{"compound": "Pd₂AuTl", "space_group": "P4₂/mmc", "method": "GGA-PBEsol", "formation enthalpy [eV per atom]": -0.1}
{"compound": "Rb₂Ag₂ZrSe₄", "space_group": "C222", "system": "under an applied pressure of 1 GPa", "method": "r²SCAN", "remark": "doubtful", "hole effective mass (harmonic mean over directions) [m_e]": 0.996}
{"compound": "SbO₂IF₈", "space_group": "P2₁/c", "system": "under an applied pressure of 8 GPa", "method": "PET-MAD-S 1.6+D3(BJ) (machine-learned potential)", "remark": "without LO-TO splitting", "highest optical phonon frequency at Γ [cm-1]": 871}
{"compound": "Mg₂RhAl₃", "space_group": "R3̄m", "system": "under an applied pressure of 5 GPa", "method": "r²SCAN", "density of states N(E) averaged over approximately E_F ± 0.2 eV [states/eV per atom]": 0.295}
{"compound": "LTO lanthanum cuprate", "system": "under uniaxial strain of +1.5% in the [010] direction", "method": "r²SCAN", "maximum distance from O to its first-shell neighbors [Å]": 2.728, "mean lateral strain ε_lat [%]": -0.490}
{"compound": "Mg₄ZrTaFe₂Rh₈", "space_group": "I4/mmm", "method": "GGA-PBEsol", "formation enthalpy [eV per atom]": -0.5}
{"compound": "PdCo2Pt5Ni2", "space_group": "P2/m", "system": "-1% uniaxial strain along [100]", "method": "HSE", "net spin moment [μB per atom]": 0.9}
{"compound": "PtPd₂Ni₆", "space_group": "C2/m", "method": "r²SCAN", "density of states N(E) averaged over approximately E_F ± 0.2 eV [states/eV per atom]": 1.170, "spin polarization near E_F [%]": -77.21, "maximum local spin moment [Bohr magnetons]": 0.840}